- AgCaSi (Imm2): r²SCAN unscreened intraband plasma energy 3.28 eV, smallest eigenvalue of the unscreened plasma frequency tensor 3.08 eV, lowest-energy plasmon 12.26 eV, solar absorptance of an opaque sample 56 %, fraction of daylight transmitted by a 10-nm-thick film 24 %, hyperbolic bandwidth 0.00 eV